First-principles data

BaYCuTe3 (Cmcm) by DFT (r2SCAN) => absorption edge at α = 10 μm⁻¹ 2.462 eV, R(589 nm) 29.65 %, n at 589 nm 3.386, optical constant k at λ = 589 nm 0.119, n at 193 nm 1.750, optical constant k at λ = 193 nm 2.108
thortveitite-type Mg2As2O7 (C2/m), uniaxial [010] strain of +1% by hybrid DFT (HSE06) => absorption edge at α = 10 μm⁻¹ 6.547 eV, R(589 nm) 6.714 %, n at 589 nm 1.699, optical constant k at λ = 589 nm 0.000, n at 193 nm 2.026, optical constant k at λ = 193 nm 0.129
GeCl3 (R-3), at 3 GPa by GW (G₀W₀@HSE06) => absorption edge at α = 10 μm⁻¹ 6.905 eV, optical constant k at λ = 589 nm 0.000
CuAu-type CuInS2 by MGGAC => absorption edge at α = 10 μm⁻¹ 2.257 eV, R(589 nm) 23.08 %, n at 589 nm 2.799, optical constant k at λ = 589 nm 0.350, n at 193 nm 2.419, optical constant k at λ = 193 nm 1.552; vs lab value: CuInS2 (chalcopyrite, I-42d): refractive index 2.6